[PBEsol + Boltzmann transport with a constant mean free path] C14 Laves phase KAu₂, after r2SCAN structural relaxation (remark: the same calculation in r2SCAN missed its lab check): ordinary R_H at 295 K (H ∥ a, low-field limit, negative if electron-like) = -0.721 ×10⁻¹⁰ m³/C, R_H (ordinary, B → 0, B ∥ c, T = 295 K, negative if electron-like) = -4.95 ×10⁻¹⁰ m³/C, ordinary Hall coefficient R_0 in the weak-field limit at 295 K, averaged over directions (negative for electron-like carriers) = -2.13 ×10⁻¹⁰ m³/C
[LAK + Boltzmann transport with a constant relaxation time] CaCu5-type YCu5 (P6/mmm), r2SCAN structure (remark: the same calculation in r2SCAN missed its lab check on Hall coefficients for a constant mean free path; so anisotropic that a polycrystal's value can lie far from the mean): ordinary R_H at 295 K (H ∥ a, low-field limit, negative if electron-like) = -0.937 ×10⁻¹⁰ m³/C, R_H (ordinary, B → 0, B ∥ c, T = 295 K, negative if electron-like) = -4.39 ×10⁻¹⁰ m³/C, ordinary Hall coefficient R_0 in the weak-field limit at 295 K, averaged over directions (negative for electron-like carriers) = -2.09 ×10⁻¹⁰ m³/C
[r2SCAN + Boltzmann transport with a constant relaxation time] ZrRhSn (P-62m), r2SCAN structure (remark: this method missed its lab check on Hall coefficients for a constant mean free path; so anisotropic that a polycrystal's value can lie far from the mean): ordinary R_H at 295 K (H ∥ a, low-field limit, negative if electron-like) = 11.2 ×10⁻¹⁰ m³/C, R_H (ordinary, B → 0, B ∥ c, T = 295 K, negative if electron-like) = 21.8 ×10⁻¹⁰ m³/C, ordinary Hall coefficient R_0 in the weak-field limit at 295 K, averaged over directions (negative for electron-like carriers) = 14.8 ×10⁻¹⁰ m³/C
[r2SCAN + spin-orbit coupling + Boltzmann transport with a constant mean free path] BaPd (Cmcm, orthorhombic), relaxed using the r2SCAN functional, a the shortest axis and b the longest (remark: the same calculation in r2SCAN missed its lab check; the mean Hall coefficient's sign depends on the scattering that is assumed; so anisotropic that a polycrystal's value can lie far from the mean): ordinary R_H at 295 K (H ∥ a, low-field limit, negative if electron-like) = 15.2 ×10⁻¹⁰ m³/C, ordinary R_H at 295 K (H ∥ b, low-field limit, negative if electron-like) = 102 ×10⁻¹⁰ m³/C, R_H (ordinary, B → 0, B ∥ c, T = 295 K, negative if electron-like) = -67.5 ×10⁻¹⁰ m³/C, ordinary Hall coefficient R_0 in the weak-field limit at 295 K, averaged over directions (negative for electron-like carriers) = 16.5 ×10⁻¹⁰ m³/C
[LAK + Boltzmann transport with a constant mean free path] LaPdSn₂ (Cmcm, orthorhombic), relaxed using the r2SCAN functional, a the shortest axis and b the longest (remark: the same calculation in r2SCAN missed its lab check; a component's sign depends on the scattering that is assumed; so anisotropic that a polycrystal's value can lie far from the mean): ordinary R_H at 295 K (H ∥ a, low-field limit, negative if electron-like) = 8.38 ×10⁻¹⁰ m³/C, ordinary R_H at 295 K (H ∥ b, low-field limit, negative if electron-like) = 1.79 ×10⁻¹⁰ m³/C, R_H (ordinary, B → 0, B ∥ c, T = 295 K, negative if electron-like) = -0.495 ×10⁻¹⁰ m³/C, ordinary Hall coefficient R_0 in the weak-field limit at 295 K, averaged over directions (negative for electron-like carriers) = 3.23 ×10⁻¹⁰ m³/C
[HSE06 + Boltzmann transport with a constant relaxation time] rubidium hexabromoantimonate(IV) (Fm-3m, cubic), after r2SCAN structural relaxation (remark: the same calculation in r2SCAN missed its lab check on Hall coefficients for a constant mean free path; without dispersion, so weakly bound layers or chains may lie too far apart): normal Hall coefficient at 295 K (low field, negative for n-type conduction) = -9.99 ×10⁻¹⁰ m³/C
[PBEsol + Boltzmann transport with a constant relaxation time] V₃CAs (Cmcm, orthorhombic), relaxed using the r2SCAN functional, a the shortest axis and b the longest (remark: the same calculation in r2SCAN missed its lab check on Hall coefficients for a constant mean free path): ordinary R_H at 295 K (H ∥ a, low-field limit, negative if electron-like) = -2.20 ×10⁻¹⁰ m³/C, ordinary R_H at 295 K (H ∥ b, low-field limit, negative if electron-like) = -0.587 ×10⁻¹⁰ m³/C, R_H (ordinary, B → 0, B ∥ c, T = 295 K, negative if electron-like) = -3.67 ×10⁻¹⁰ m³/C, ordinary Hall coefficient R_0 in the weak-field limit at 295 K, averaged over directions (negative for electron-like carriers) = -2.15 ×10⁻¹⁰ m³/C
[HSE06 + Boltzmann transport with a constant relaxation time] pentaniobium trisilicide (I4/mcm, tetragonal), after r2SCAN structural relaxation (remark: the same calculation in r2SCAN missed its lab check on Hall coefficients for a constant mean free path): ordinary R_H at 295 K (H ∥ a, low-field limit, negative if electron-like) = -5.22 ×10⁻¹⁰ m³/C, R_H (ordinary, B → 0, B ∥ c, T = 295 K, negative if electron-like) = -8.48 ×10⁻¹⁰ m³/C, ordinary Hall coefficient R_0 in the weak-field limit at 295 K, averaged over directions (negative for electron-like carriers) = -6.31 ×10⁻¹⁰ m³/C
[r2SCAN + Boltzmann transport with a constant mean free path] NaCl-type yttrium monophosphide, after r2SCAN structural relaxation (remark: this method missed its lab check; the bands' parts of the mean Hall coefficient nearly cancel, so unequal scattering could change even its sign): normal Hall coefficient at 295 K (low field, negative for n-type conduction) = -16.6 ×10⁻¹⁰ m³/C
[HSE06 + Boltzmann transport with a constant relaxation time] RbC8 (Fddd), r2SCAN structure, axes a < b < c (remark: the same calculation in r2SCAN missed its lab check on Hall coefficients for a constant mean free path; so anisotropic that a polycrystal's value can lie far from the mean): ordinary R_H at 295 K (H ∥ a, low-field limit, negative if electron-like) = -7.65 ×10⁻¹⁰ m³/C, ordinary R_H at 295 K (H ∥ b, low-field limit, negative if electron-like) = 3.31 ×10⁻¹⁰ m³/C, R_H (ordinary, B → 0, B ∥ c, T = 295 K, negative if electron-like) = 2.46 ×10⁻¹⁰ m³/C, ordinary Hall coefficient R_0 in the weak-field limit at 295 K, averaged over directions (negative for electron-like carriers) = -0.624 ×10⁻¹⁰ m³/C
[PBEsol + Boltzmann transport with a constant mean free path] HfVP (Pnma, orthorhombic), r2SCAN-optimized geometry with lattice parameters b < a < c (remark: the same calculation in r2SCAN missed its lab check; a component's sign depends on the scattering that is assumed): ordinary R_H at 295 K (H ∥ a, low-field limit, negative if electron-like) = -0.416 ×10⁻¹⁰ m³/C, ordinary R_H at 295 K (H ∥ b, low-field limit, negative if electron-like) = 1.65 ×10⁻¹⁰ m³/C, R_H (ordinary, B → 0, B ∥ c, T = 295 K, negative if electron-like) = -4.51 ×10⁻¹⁰ m³/C, ordinary Hall coefficient R_0 in the weak-field limit at 295 K, averaged over directions (negative for electron-like carriers) = -1.09 ×10⁻¹⁰ m³/C
[LAK + Boltzmann transport with a constant mean free path] Lu5Si3 (P63/mcm), r2SCAN structure (remark: the same calculation in r2SCAN missed its lab check): ordinary R_H at 295 K (H ∥ a, low-field limit, negative if electron-like) = -5.34 ×10⁻¹⁰ m³/C, R_H (ordinary, B → 0, B ∥ c, T = 295 K, negative if electron-like) = -23.0 ×10⁻¹⁰ m³/C, ordinary Hall coefficient R_0 in the weak-field limit at 295 K, averaged over directions (negative for electron-like carriers) = -11.2 ×10⁻¹⁰ m³/C